Within SevenNet-l3i5+D3(BJ) (machine-learned potential), BiCl5Li2 [I4/m, No. 87] is found to have a bulk modulus of 22 GPa.
Within PBE, As2In3Sb [P3m1, No. 156] (remark: without LO-TO splitting) is found to have a highest-frequency Γ mode without LO–TO splitting of 198 cm^-1.
FeRu [Cmmm, No. 65] was studied in PBE, where its D(E) averaged from about 0.2 eV below to about 0.2 eV above E_F equals 1.298 states/eV per atom, its mean Fermi speed equals 3.674 10⁵ m/s, its spin polarisation of the electronic states near the Fermi level equals 3.84 % and its maximum site-projected spin moment equals 2.643 μ_B.
Within r2SCAN, CHgOSn [R3m, No. 160] (shear strain of +5.4% between the [1-100] and [0001] directions) is found to have a lowest zone-center optical phonon frequency (negative if imaginary) of 22.76 cm^-1.
Within MACE-MPA-0 (machine-learned potential), LaNaO6Sn2 [I-42m, No. 121] is found to have a formation energy per atom of -2.2 eV per atom.
BiCa2PSr [P4/mmm, No. 123] was studied in WC, where its theoretical band gap E_g equals 0.0 eV.
Hf4Al2CN [P-3m1] (-0.8% biaxial strain in the (0001) plane) was studied in PBE, where its D(E) averaged from about 0.2 eV below to about 0.2 eV above E_F equals 0.355 states/eV per atom, its total energy per atom referenced to zero strain equals 1.757 meV/atom and its ⟨σ_∥⟩ (tension positive) equals -2.107 GPa.
AlNbO4 [P-4m2, No. 115] (at 20 GPa) was studied in PBE, where its volume equals 9 Å^3/atom.
Al2PbS4 [Cccm, No. 66] was studied in HSE06@PBE, where its theoretical band gap E_g equals 3.5 eV.
A-type O3Sc2 was studied in PBEsol, where its hole effective mass m_h* harmonically averaged over directions equals 0.789 m0.
Within PBEsol, Co3Ge2SiTi3 [P-6, No. 174] is found to have a volume of 13 Å^3/atom.
Within PBEsol, Hg4SnSeTe4 [R3m] (on the lattice of Pb4SnSeTe4) is found to have a mean distance to the closest neighbouring atom of 2.926 angstrom and an average Hg-site bond length (6 nearest neighbors) of 3.195 angstrom.